NiAs-type CoS [P63/mmc], (10-10) surface, 8.6 Å film by HSE06 (remark: doubtful: it includes the strain energy of another functional's geometry) -> E_surf 0.63 J/m²
cobalt palladium silicide (CoPdSi) [P4/nmm] by r²SCAN+rVV10 -> density of states within about 0.4 eV of the Fermi energy 0.786 states/eV per atom
potassium magnesium antimonide (KMg₄Sb₃) [P4/mmm], neutral K-site vacancy (V_K), vs. pure elements, 32 atoms/cell by PET-OMat-S (machine-learned potential) -> formation energy 1.84 eV
PtSrTeO₆ [P312] by HISS -> calculated E_g (direct) 5.204 eV
CoCu [R-3m], (11-20) surface, 5.0 Å film by PBEsol -> E_surf 2.42 J/m²
ZnMnSiO5 [P-1], Ta substituting for Mn (site 1 of 2), 1 in 4 by r2SCAN (remark: not the ground state) -> ΔE_sub -4.03 eV
lanthanum nickel germanide (La₃Ni₃Ge₂) [Cmcm], (001) surface, 7.9 Å thick layer by r2SCAN -> nearest-neighbor distance averaged over all atoms 2.542 Å, film thickness t from the outermost nuclear positions 5.539 Å, separation of the closest pair of atoms 2.327 Å
WPt₈ intermetallic [I4/mmm], (001) surface, 7.8 Å thick layer by HSE06 -> calculated band gap 0.00 eV